DFT results

clean TiO₂(110) (rutile), etch step *OH + *OH → *O + H2O(g) (H2O forming from OH and a neighbouring OH; once the site has reacted with 2 HCl), 1.15 nm^2 surface supercell / r²SCAN+rVV10 (remark: sensitive to the slab's thickness) / interatomic O-H distance in the activated complex (bond made by the reaction): 1.26 Å / interatomic O-H distance in the activated complex (bond cleaved by the reaction): 1.23 Å / O-Ti interatomic distance at the saddle point, shorter of two bonds the reaction breaks: 2.10 Å / O-Ti distance at the transition state, a bond that the reaction breaks, longer of two: 2.64 Å / ω_imag at the TS, lower bound on its absolute value: 1323 cm-1